Computed values

## Ca(SCN)2·4H2O in P3221
r²SCAN+rVV10 results
electron effective mass: 0.82 electron masses

## rhombohedral Cl6HgTh in R-3, No. 148
r²SCAN+rVV10 results
electron effective mass: 1.50 electron masses